compound, symmetry, system, theory, remark, result, lab value
monoclinic Fe7Ni, C2/m, -2% isotropic strain within the (001) plane, EAM (force field), -, strain-induced change in total energy 12.34 meV per atom; average in-plane stress (tensile positive) -8.701 GPa, -
rhombohedral NbCu, R-3m, -, DFT (PBE), -, enthalpy of formation 0.25 eV/atom, -
WV3O8, Cmmm, -, DFT (PBE), -, V/N 10.5 Å³ per atom, -
orthorhombic RbKNb2O6, Amm2, -, r2SCAN meta-GGA, -, calculated minimum direct band gap 2.277 eV, -
CuPt-ordered GaAlAs2, -, -, GFN1-xTB (tight binding), without LO-TO splitting, highest optical phonon frequency at Γ 322 1/cm, -
KFeAsO4, P212121, -, r2SCAN meta-GGA, -, highest spin moment of any atom 3.620 Bohr magnetons, -
cubic La3MnBr3, Pm-3m, -, DFT (PBE), not the ground state, enthalpy of formation -1.10 eV/atom, -
monoclinic SnGeSi2O8, Pm, -2% isotropic strain within the (001) plane, DFT (PBEsol), -, longest O bond length in the first coordination shell 2.090 Å; lattice strain Δd/d_0 of the (001) planes 2.126 %, -
TaCrAlC, P-3m1, at 10 GPa, DFT (PBEsol), -, density of states within about 0.2 eV of the Fermi energy 0.412 states/eV per atom, -
In2GaAlS6, Cm, "+3% biaxial strain in the (010) plane, other dimensions held", GLLB-SC, -, calculated minimum direct band gap 2.685 eV, -
AlTaO4, Pbcn, -, DFT (PBEsol), doubtful, hole eff. mass (directional harmonic avg.) 1.458 mₑ, -
CuAu-ordered GaAlN2, P-4m2, -1% uniaxial strain along [001], WC, -, calculated minimum direct band gap 2.816 eV, -
tetragonal HfNbCN, P4/mmm, -, r2SCAN meta-GGA, -, V/N 11.5 Å³ per atom, -
orthorhombic Y2TaNbO8, Immm, -, r2SCAN+rVV10, -, calculated minimum direct band gap 2.821 eV, -
tetragonal BaSn2PAs, P4mm, at 6 gigapascals, DFT-LDA, doubtful, density of states within about 0.2 eV of the Fermi energy 0.387 states/eV per atom, -
CoFeB, Ima2, +0.8% biaxial strain in the (001) plane, DFT (PBEsol), -, unit-cell edge length a 4.180 Å; unit cell dimension b 5.016 Å; c 4.936 Å; crystallographic density D_x 8.061 g/cm^3; nearest-neighbor distance averaged over all atoms 2.109 Å; d_min(B–first shell) 2.090 Å, -
LiNbO3-type MgSnO3, -, "-3% [0001] uniaxial strain, lateral dimensions fixed", rigid-ion Morse (force field), without LO-TO splitting, highest optical phonon frequency at Γ 831 1/cm, -
1T-SnSe2, P-3m1, "+1.5% uniaxial strain along [1-100], other dimensions held", PBE+D3(BJ), -, strain-induced change in total energy 1.629 meV per atom; axial stress under uniaxial loading (tensile positive) 1.497 GPa, -
BaZrTe3, P63/mmc, -, revPBE, -, calculated energy gap 0.00 eV, -
rhombohedral VNbCB, R3m, -, BLYP, doubtful: it includes the strain energy of another functional's geometry, enthalpy of formation -0.49 eV/atom, -
YScAl2O6, P-3m1, +1% biaxial strain in the (10-10) plane, DFT (PBE), -, calculated minimum direct band gap 4.044 eV, -
orthorhombic BiCrO3, -, -, PBE+U, -, magnetic moment per atom 0.00 μB/atom, "BiCrO3 (C2/c): saturation moment per atom = 0.01 μB (in a saturating field, approximate weak net moment of antiferromagnet, below 120 K)"
Ti3Hf2C2N3, R3m, -1.2% biaxial strain in the (0001) plane, DFT (PBE), -, density of states within about 0.2 eV of the Fermi energy 0.275 states/eV per atom; strain-induced change in total energy 5.638 meV per atom; average in-plane stress (tensile positive) -6.903 GPa, -
orthorhombic CrFe2, Fmmm, -, rSCAN, not the ground state; doubtful, magnetic moment per atom 1.44 μB/atom, -